We ran LDA on a (001) slab of monoclinic Ti3CuAl2 (No. 10) (film thickness 6.8 Å) (remark: doubtful: it includes the strain energy of another functional's geometry) and found that its surface energy is 2.0 J/m².
When a (110) slab of tetragonal NbP (niobium monophosphide) (No. 109) (film thickness 7.0 Å) is calculated with rSCAN (remark: doubtful: it includes the strain energy of another functional's geometry), the surface energy is 2.3 J/m².
When orthorhombic GaSc2Al3N6 (No. 38) is calculated with LAK, the calculated widest gap near the Fermi level is 2.361 eV and the calculated gap between filled and empty levels is 2.361 eV.
When a N-for-S substitution (next to 2 Nb and 1 Ti) in orthorhombic TiNbS4 (No. 65) (1 in every 16 substituted) is calculated with PET-OMat-S (machine-learned potential), the substitution energy is 0.7 eV.
We ran modified Tersoff (force field) on a neutral Si vacancy in Si (Ia-3) (32-atom cell, from the pure elements) and found that its formation energy is 1.5 eV. When Si (diamond, Fd-3m) is measured, the vacancy formation energy is 3.85 eV.
When a (010) slab of orthorhombic WP2 (tungsten diphosphide) (No. 36) (film thickness 11.1 Å) is calculated with PBE, the density of states within about 0.2 eV of the Fermi level is 0.379 states/eV per atom.
We ran PBE+D3(BJ) on monoclinic LuVAs2Cl2 (No. 6) and found that its lattice constant a is 6.137 Å, its lattice constant b is 3.535 Å, its lattice constant c is 6.333 Å, its density is 5.401 g/cm³, its mean distance to the nearest neighbour is 2.457 Å and its β of the conventional cell is 91.52 °.
We ran PBE on MgSnO3 (R32) and found that its density is 5.437 g/cm³, its mean distance to the nearest neighbour is 2.065 Å, its lattice constant a is 5.306 Å, its lattice constant c is 14.36 Å and its mean distance from Mg to its 3 nearest neighbours is 2.058 Å.
We ran PBE on the (0001) surface of hexagonal Na3P (P63/mmc) (8.8 Å film) and found that its ionization energy is 2.7 eV.
We ran r2SCAN on a (111) slab of Nb (niobium metal) (film thickness 12.3 Å) and found that its calculated band gap is 0.0 eV. In the lab, bulk Nb (Im-3m) shows a band gap of 0 eV (a metal, no gap).
When the neutral Sn vacancy (4-fold site) in spinel tin(IV) nitride (28-atom supercell) is calculated with mBJ, the net spin moment of the cell is 4 μB and the largest spin moment on one atom is 0.621 μB.
When Si substituting for Al (site 1 of 2) in Ga2Al2AsSb3 (R3m) (1 in 8) is calculated with SevenNet-0 (machine-learned potential), the substitution energy is 0.8 eV.
When a (001) slab of wolframite-type nickel(II) tungstate (film thickness 7.4 Å) is calculated with PBE, the ionization energy is 6.6 eV.
We ran r2SCAN on Ni substituting for Co (site 1 of 2) in LiCo2 (P63/mmc) (12.5% Ni) and found that its density of states within about 0.4 eV of the Fermi level is 0.729 states/eV per atom, its spin polarisation near the Fermi level is -66.18 %, its net spin moment of the cell is 12.35 μB and its largest spin moment on one atom is 1.954 μB.
We ran PBE on a (110) slab of orthorhombic Pb2OFCl (No. 67) (film thickness 8.0 Å) and found that its electron affinity is 3.0 eV.
When a sheet of 3R-MoSe2 (R3m) (3 layers) is calculated with LDA, the electron effective mass is 0.65 electron masses.
When the neutral Sb vacancy in orthorhombic FeSbO4 (iron(III) antimonate) (No. 65) (relative to the pure elements, supercell of 24 atoms) is calculated with rVV10 (remark: doubtful: it includes the strain energy of another functional's geometry), the formation energy is 5.6 eV.
We ran PBEsol on a (110) thin film of AlN (aluminium nitride) (slab thickness of about 9 Å) and found that its ionization energy is 4.6 eV.
When a (110) slab of fluorite-type Al2Cu (No. 225) (film thickness 8.1 Å) is calculated with PBEsol, the surface energy is 1.5 J/m².
When a 2D slab of ordered Mo0.5W0.5S2 is calculated with PBEsol, the lattice constant a is 3.144 Å, the mean distance to the nearest neighbour is 2.394 Å, the height between the outermost atoms is 3.127 Å, the mean distance from Mo to its 6 nearest neighbours is 2.395 Å and the mean distance from W to its 6 nearest neighbours is 2.396 Å.
When MgCd4Te5 (I-4m2) is calculated with MACE-MPA-0 (machine-learned potential), the shear modulus (Hill average) is 11.88 GPa, the Young's modulus (Hill average) is 31.80 GPa, the elastic constant C11 is 52.85 GPa, the elastic constant C12 is 17.53 GPa, the elastic constant C13 is 28.38 GPa and the elastic constant C33 is 41.92 GPa.
When a (11-20) slab of trigonal CSi3 (No. 156) (film thickness 3.4 Å) is calculated with PBE+D3(BJ) (remark: doubtful: it includes the strain energy of another functional's geometry), the surface energy is 0.8 J/m².
When a (110) slab of orthorhombic TlPbI3 (thallium lead triiodide) (No. 63) (film thickness 4.4 Å) is calculated with r2SCAN, the surface energy is 0.2 J/m².
We ran PBEsol+D3(BJ) on a 2D slab of gamma-gallium(II) selenide (2-layer slab) and found that its electron affinity is 3.9 eV. In the lab, GaSe (phase not stated) shows an electron affinity of 3.35 eV.